Calculated properties

With PET-MAD-S 1.6 (machine-learned potential), we obtain for SnGe9Si6 [P3m1] (-0.5% uniaxial strain along [0001]) a cell volume per atom of 22 Å³ per atom.